DFT results

UCu4Al8 in I4/mmm
functional: r²SCAN
Fermi-level density of states: 0.26 per eV per atom

TiRuRhSn in F-43m
functional: r²SCAN
Fermi-level density of states: 0.47 per eV per atom